Computed values

NiIn3 (P4/nmm, no. 129), spin polarization neglected; r2SCAN meta-GGA; calculated band gap 0.00 eV
CaMgCdAs2 (P3m1, no. 156); an optimally tuned hybrid (PBE-based); tuned share of exact exchange at short range 29.2 %; spread of the Wannier function that it's tuned on 3.41 Å²
rock-salt titanium nitride; the RPA on formation and cohesion (on PBE's orbitals); formation energy by the RPA -1.74 eV per atom; cohesive energy by the RPA 6.36 eV per atom [expt.: formation enthalpy = -80.5 kcal/mol (face-centred cubic), cohesive energy = 6.7 eV per atom (rock-salt)]
Th3Zr2Pt5Sn5 (R3m, no. 160); HSE06 hybrid DFT; calculated band gap 1.08 eV
Ba3MgN (P63/mmc, no. 194); r2SCAN meta-GGA; formation energy -0.39 eV per atom
CuMg3AlS5 (P3m1, no. 156); HSE06 hybrid DFT; calculated band gap 1.15 eV
La5Co3Te4 (R-3m, no. 166); r2SCAN meta-GGA; net magnetic moment 0.21 μB per atom
LiDyS2 (R-3m, no. 166); r2SCAN+rVV10; density 4.84 g/cm³; energy above competing phases -52 meV/atom